Task: estimate the DFT-PBEsol result for YPt₂SnP (No. 129).
Answer: ρ 10.90 g/cm³, average distance from each atom to its closest neighbor 2.631 Å, a-axis length 4.395 Å, unit-cell edge length c 9.916 Å and average of the 5 shortest interatomic distances from the Sn site 2.625 Å

Task: estimate the DFT-r2SCAN result for Al₄P₃As (No. 6).
Answer: ρ 2.719 g/cm³, average distance from each atom to its closest neighbor 2.378 Å, a-axis length 6.403 Å, b-axis lattice constant 3.898 Å, unit-cell edge length c 6.748 Å and ∠(a, c) of the conventional cell 90.00 °

Task: estimate the DFT-PBEsol result for MgNb₂O₆ (No. 113).
Answer: ρ 4.922 g/cm³, average distance from each atom to its closest neighbor 1.920 Å, a-axis length 4.714 Å and unit-cell edge length c 9.294 Å
Experiment gives MgNb2O6 (columbite, Pbcn) a density of 5.04 g/cm³.

Task: estimate the rev-vdW-DF2 result for MnPSe₃ (No. 12).
Answer: ρ 4.619 g/cm³, average distance from each atom to its closest neighbor 2.317 Å, a-axis length 6.330 Å, b-axis lattice constant 10.98 Å, unit-cell edge length c 6.989 Å and ∠(a, c) of the conventional cell 107.2 °

Task: estimate the DFT-PBEsol result for Fe3Pt2Pd3Cu4 (P2/m) (remark: not the ground state).
Answer: ρ 11.99 g/cm³, average distance from each atom to its closest neighbor 2.574 Å, a-axis length 5.341 Å, b-axis lattice constant 3.649 Å, unit-cell edge length c 8.338 Å and ∠(a, c) of the conventional cell 105.5 °

Task: estimate the DFT-PBEsol result for spinel FeIn₂S₄ (spins alternating (001) planes).
Answer: ρ 4.760 g/cm³ and average distance from each atom to its closest neighbor 2.376 Å
When FeIn2S4 (indite, Fd-3m) is measured, the density is 4.59 g/cm³ (given as specific gravity).

Task: estimate the DFT-PBEsol result for YAlN₂ (No. 166).
Answer: ρ 5.295 g/cm³, average distance from each atom to its closest neighbor 2.201 Å, a-axis length 3.195 Å, unit-cell edge length c 15.32 Å and average of the 6 shortest interatomic distances from the Y site 2.340 Å

Task: estimate the DFT-r2SCAN result for TiNbCN (No. 123).
Answer: ρ 6.617 g/cm³, average distance from each atom to its closest neighbor 2.175 Å, a-axis length 3.102 Å, unit-cell edge length c 4.350 Å and average of the 6 shortest interatomic distances from the Ti site 2.187 Å

Task: estimate the DFT-PBEsol result for TaWCrN3 (P-6).
Answer: ρ 12.28 g/cm³, average distance from each atom to its closest neighbor 2.039 Å, a-axis length 5.050 Å, unit-cell edge length c 2.809 Å and average of the 6 shortest interatomic distances from the Cr site 2.081 Å

Q: What does PBE+D3(BJ) give for Ga₄TeSeS₂ (No. 160)?
A: The ρ is 4.743 g/cm³, the average distance from each atom to its closest neighbor is 2.443 Å, the a-axis length is 3.766 Å, the unit-cell edge length c is 46.99 Å and the average of the 4 shortest interatomic distances from the Ga site is 2.460 Å.

Q: What does DFT-PBE give for BaLi₂SnSe₄ (No. 113)?
A: The ρ is 3.968 g/cm³, the average distance from each atom to its closest neighbor is 2.670 Å, the a-axis length is 6.477 Å and the unit-cell edge length c is 11.68 Å.

Task: estimate the DFT-PBEsol result for BiRuAl₂O₆ (No. 146).
Answer: ρ 7.315 g/cm³, average distance from each atom to its closest neighbor 1.937 Å, a-axis length 5.193 Å, unit-cell edge length c 13.41 Å and mean first-shell distance ⟨R⟩ for the Al site 1.909 Å

Task: estimate the DFT-PBEsol result for CuScW₂O₈ (No. 3).
Answer: ρ 7.425 g/cm³, average distance from each atom to its closest neighbor 1.896 Å, a-axis length 4.754 Å, b-axis lattice constant 5.727 Å, unit-cell edge length c 4.963 Å and ∠(a, c) of the conventional cell 90.85 °

Q: What does DFT-PBEsol give for Ga₄AsPN₂ (No. 111)?
A: The ρ is 5.396 g/cm³, the average distance from each atom to its closest neighbor is 2.117 Å, the a-axis length is 5.034 Å, the unit-cell edge length c is 5.014 Å and the average of the 4 shortest interatomic distances from the Ga site is 2.186 Å.

Task: estimate the DFT-PBE result for CuGe₃Te₄ (No. 65).
Answer: ρ 6.535 g/cm³, average distance from each atom to its closest neighbor 2.890 Å, a-axis length 8.282 Å, b-axis lattice constant 11.72 Å, unit-cell edge length c 4.146 Å and average of the 6 shortest interatomic distances from the Cu site 2.853 Å

Q: What does DFT-PBE give for HfCoSi4 (Amm2)?
A: The ρ is 6.821 g/cm³, the average distance from each atom to its closest neighbor is 2.467 Å, the a-axis length is 3.653 Å, the b-axis lattice constant is 3.580 Å, the unit-cell edge length c is 13.02 Å and the average of the 10 shortest interatomic distances from the Co site is 2.539 Å.